Simulation summary

Ba₃B₂Sn₃O₁₂ in #189 (on the lattice of Ba3B2Ti3O12) was studied in DFT (r2SCAN) (remark: without LO-TO splitting), where its highest zone-center phonon equals 1403 cm⁻¹.